{"compound": "Ge(111), with one H on each top Ge atom", "system": "surface Ge atom (bonded to 4 Ge; 0.8 Å below the surface's top heavy atom; one of 9 alike)", "method": "PBEsol ΔSCF on r²SCAN+rVV10 geometries", "remark": "a 3p hole stands in for the 3d one", "Ge 3d5/2 core-electron binding energy (CEBE) relative to vacuum after calibration to a single measured line [eV]": 33.89, "germanium 3d5/2 core-electron binding energy shift (ΔCEBE) from the same level in the substrate [eV]": 0.08}